Calculated properties

Compound & System & Method & Remark & Lower limit of the base-10 logarithm of the rate of uptake on oxidised TiN relative to that on SiO₂ at 150 °C & Lower limit of the base-10 logarithm of the rate of uptake on oxidised TiN relative to that on SiO₂ at 250 °C & Lower limit of the base-10 logarithm of the rate of uptake on oxidised TiN relative to that on SiO₂ at 350 °C & Upper limit of the base-10 logarithm of the uptake rate on oxidised TiN relative to SiO₂ at 150 °C & Upper limit of the base-10 logarithm of the uptake rate on oxidised TiN relative to SiO₂ at 250 °C & Upper limit of the base-10 logarithm of the uptake rate on oxidised TiN relative to SiO₂ at 350 °C \\
\hline
TiN(111) with a monolayer of O occupying the next N sites and an H:O ratio of 1:3 in that layer, versus amorphous SiO₂ with 4.1 OH per nm² & initial uptake of tricarbonyl(trimethylenemethane)ruthenium after the inhibitor trimethoxy(propyl)silane (100 Pa; a full layer wherever it stays), precursor gas at 10 Pa & transition-state theory on r2SCAN+rVV10 (no better than guessing on published processes) & this method missed its lab check on sticking probabilities; first steps on ideal surfaces, not a film's selectivity; one patch of a glass that a learned potential made; the limits are for a further step that takes 1 s or no time; the reference surface relaxed to a lower form; the slab has a lower form; this approach missed its lab check on selectivity & -15.1 & -12.0 & -6.2 & -10.2 & -6.6 & -1.4 \\